Simulation summary

compound, space group, system, functional, remark, result
Ca2 Fe1 La1 O6, "R-3, #148", "neutral Ca vacancy defect, 40-site supercell", DFT (PBEsol), not the ground state, net spin moment of the cell 14 μB; largest spin moment on one atom 2.262 μB
Ca1 Cu1 O2, "P4/mmm, #123", "Ca-site Sc, on 1 of 8 sublattice sites", DFT (PBEsol), -, substitution energy -1.43 eV
N2 Se1 Th2, "P-3m1, #164", -, hybrid DFT (HSE06), -, computed smallest direct gap 2.463 eV
dittmarite-type KH2MnPO5, -, "(100) slab, 5.7 Å thick film", DFT (PBEsol), not the ground state, surface energy 0.41 J/m2
ordered Zr0.5Ti0.5Se2, "P2/m, #10", "Ti-site Li, on 1 of 4 sublattice sites", r2SCAN+D3(BJ), -, substitution energy 3.54 eV
ordered In0.375Al0.625N, "Cm, #8", "Al-site Sn (site 4 of 5), on 1 of 10 sublattice sites", DFT (r2SCAN), -, lattice constant a 12.13 Å; lattice constant b 3.275 Å; lattice constant c 11.48 Å; mean distance from the doped site to its 4 nearest neighbours 2.132 Å; change in volume per atom 2.984 %
Ba2 Cu3 Pd1 Sb4, "C222, #21", "Sb-site Sn (site 2 of 3), on 1 of 12 sublattice sites", DFT (r2SCAN), -, lattice constant a 6.663 Å; lattice constant b 6.688 Å; lattice constant c 10.70 Å; mean distance from the doped site to its 4 nearest neighbours 2.724 Å; change in volume per atom -0.076 %
ordered Hf0.375Ti0.625Si, "Pm, #6", "Si-site Ga (site 4 of 8), on 1 of 16 sublattice sites", DFT (r2SCAN), -, density of states within about 0.4 eV of the Fermi level 0.361 states/eV per atom
Ca2 Li1 N1 Te1, "P4/mmm, #123", "neutral Te vacancy defect, 30-site supercell", r2SCAN0, -, computed widest gap near the Fermi level 1.523 eV; computed gap between filled and empty levels 1.523 eV
Ge3 Si3 V2 W1, "C2, #5", -, vdW-DF3-opt1, doubtful: it includes the strain energy of another functional's geometry, energy of mixing from V2WSi6 and V2WGe6 in the C222 structure 31.08 meV/atom
Fe1 Mn4 Rh7 Si4, "P-43m, #215", -, PET-OMat-S (machine-learned potential), -, formation energy -0.55 eV/atom
Al1 Ni4, -, "(001) film, roughly 7 Å in thickness, outermost Al sites occupied by Mo", DFT (r2SCAN), -, work function 4.85 eV